Computed values

* Cl-covered GaN(101̄0) at a coverage of 6.1 Cl atoms/nm², starting from the clean surface, reaction HCl(g) → Cl(surface) + 1/2 H2(g), 0.99 nm² slab cell: r2SCAN+rVV10 (remark: not checked against measurements; a rebuilt layer, which a real surface needn't reach) average reaction energy from zero to this coverage -0.67 eV